| crystal | symmetry | case | method | remark | result |
|---|---|---|---|---|---|
| 4H-SiC grown at T = 2100 °C with anion share 0.8 and doped with Al to 10^20.2 cm^-3 | - | - | VASP (PBEsol) | in holes, at the solubility limit | common logarithm of the doping limit per cubic centimetre 20.59 |
| TaIrBa2O6 | Fm-3m | - | r2SCAN | - | mass per unit volume 9.24 g/cm3; formation energy ΔE_cp relative to the most competing phases 15 meV/atom; E_coh 6.29 eV atom⁻¹ |
| Fe2ErB2 | I4/mmm | (001) surface plane | learned potential, on a structure that it relaxed and DFT didn't | - | H adsorption energy from a machine-learned potential (geometry optimized with that potential, not DFT) -0.73 eV; N adsorption energy from a machine-learned potential (geometry optimized with that potential, not DFT) -1.13 eV; ΔE_H* − ΔE_N* (ML potential, geometry relaxed by the same potential and not by DFT) 0.40 eV |
| LiGe2N3 | Cc | - | r2SCAN | - | average volume per atom 10.9 A^3/atom |
| InIrLu | P-62m | (11-21) surface plane | PET-MAD | - | E_ads(CH4, molecular) (MLIP energies and geometries) -0.37 eV; co-adsorption energy of neighbouring CH4 fragments from a machine-learning interatomic potential at its own optimised geometries -0.11 eV |
| ordered Ga0.5Al1.5O3 | Pna2_1 | - | r2SCAN | - | net magnetization 0.00 Bohr magnetons per atom |
| LaCa2Ba3Si3 | P4/nmm | - | PBE | - | net magnetization 0.08 Bohr magnetons per atom |
| PtPd2Ru2 | P-3m1 | - | r2SCAN | - | ΔE_f 0.02 eV atom⁻¹ |